Computed values

InOF (Pmmn); r²SCAN+rVV10; enthalpy of formation: -2.29 eV atom⁻¹
monoclinic Rb2TiSi6O15 (Cc); DFT (r2SCAN); enthalpy of formation: -2.99 eV atom⁻¹
triclinic SrCa3La2Sb2O12 (P1); DFT (r2SCAN); enthalpy of formation: -2.92 eV atom⁻¹
trigonal Fr3Hg2F9 (P-3m1); DFT (r2SCAN); enthalpy of formation: -2.02 eV atom⁻¹
rhombohedral TlCaSeCl (R3m); r²SCAN+rVV10; enthalpy of formation: -1.78 eV atom⁻¹
tetragonal Mg2MoCo5B2 (P4/mbm); DFT (r2SCAN); enthalpy of formation: -0.05 eV atom⁻¹
KSnH (P21/m); r²SCAN+rVV10; enthalpy of formation: -0.28 eV atom⁻¹
C12H8Cl6O2 (P-1); r²SCAN+rVV10; enthalpy of formation: -0.20 eV atom⁻¹